DFT results

The (001) surface of scandium aluminum nitride Sc6AlN7 (space group C2/m, #12) (13.8 Å slab) was studied in DFT-PBEsol, where its E_vac − E_CBM equals 3.22 eV.
Within HISS, the (11-20) surface of Ga4AlN2As3 (space group R3m, #160) (5.5 Å slab) is found to have an E_vac − E_CBM of 4.18 eV.
Within optB86b-vdW, the (11-20) surface of strontium zinc silicide SrZnSi (space group P63/mmc, #194) (8.5 Å slab) is found to have an E_vac − E_CBM of 3.24 eV.
Within DFT-PBEsol, the (010) surface of ordered AgTe0.5S1.5 (space group Cc, #9) (17.0 Å slab) is found to have an E_vac − E_CBM of 3.97 eV.
The (100) surface of ordered Mg0.5Zn0.5Se (space group Pmn21, #31) (6.1 Å slab) was studied in DFT-PBEsol, where its E_vac − E_CBM equals 3.53 eV.
Within WC, the (110) surface of SnSSe (space group F-43m, #216) (9.4 Å slab) is found to have an E_vac − E_CBM of 5.15 eV.
Within DFT-HSE06, the (001) surface of niobium(IV) oxide (NbO2) (space group P21/c, #14) (10.1 Å slab) (remark: doubtful: this k-mesh is coarse for a metal) is found to have an E_vac − E_CBM of 3.86 eV.
A sheet of Ag2TeCl6 (space group R-3) (2 layers) was studied in PBEsol+D3(BJ), where its E_vac − E_CBM equals 4.69 eV.
The (100) surface of thallium zinc tin selenide Tl2ZnSnSe4 (space group I-42m, #121) (8.0 Å slab) was studied in DFT-PBEsol, where its E_vac − E_CBM equals 4.81 eV.
The (010) surface of Sc3BiS6 (space group P21/m) (5.6 Å film) was studied in TM, where its E_vac − E_CBM equals 4.38 eV.
Within TASK, the (100) surface of strontium aluminum telluride SrAl2Te4 (space group I422, #97) (4.1 Å slab) is found to have an E_vac − E_CBM of 2.08 eV.
Within r2SCAN+D3(BJ), the (010) surface of Ag2Zn2TeO6 (space group C2/m) (13.8 Å film) is found to have an E_vac − E_CBM of 4.00 eV.